## LaScAu2 [P4/mmm]
r²SCAN results
mean Bader basin volume (La): 22.6 Å³
mean Bader basin volume (Sc): 10.9 Å³
mean Bader basin volume (Au): 28.3 Å³